[r²SCAN] In2O3 in the amorphous phase, O atom (bonded to 4 In; 3.27 Å from the defect) at interstitial H (charge -1; as a hydroxyl; nearest metals In at 2.6 Å, In at 2.7 Å, In at 2.7 Å, In at 2.8 Å and In at 2.9 Å) (remark: such values missed their lab check; a learned potential made the glass; it may ionize in a larger cell; metals trap two of the electrons, and in HSE06 such forms are almost never as stable as charge +1; includes a lasting rearrangement of the glass): quadrupole coupling C_Q of ¹⁷O = -3.41 MHz, field-gradient asymmetry η = 0.78